Formula & System & Method & Remark & Initial-state O 1s binding energy relative to the average for oxygen in the defect-free film [eV] & Initial-state ΔBE(O 1s) vs. the same atom without the defect [eV] \\
\hline
amorphous mixed oxide of indium, gallium and zinc in the atomic proportions 1:1:4 & O atom (bonded to 1 In and 3 Zn; 2.75 Å from the defect) at an O vacancy (charge +2; the missing O was bonded to 1 Ga and 2 Zn; nearest metals Zn at 2.1 Å, Zn at 2.3 Å, Ga at 2.9 Å, Zn at 3.1 Å and Zn at 3.2 Å) & r2SCAN & not checked against measurements; a learned potential made the glass; without the cell's charged background, about 0.2 eV higher per unit of positive charge; with the core hole its sign may differ & 0.61 & 0.33 \\
amorphous mixed oxide of indium, gallium and zinc in the atomic proportions 1:4:1 & O atom (bonded to 2 Ga and 1 Zn; 3.33 Å from the defect) at an O vacancy (charge +2; the missing O was bonded to 3 Ga; nearest metals Ga at 2.3 Å, Ga at 2.3 Å, Ga at 2.9 Å, Zn at 3.0 Å and Ga at 3.0 Å) & r2SCAN & not checked against measurements; a learned potential made the glass; includes a lasting rearrangement of the glass; without the cell's charged background, about 0.2 eV higher per unit of positive charge; with the core hole its sign may differ & -0.04 & -0.23 \\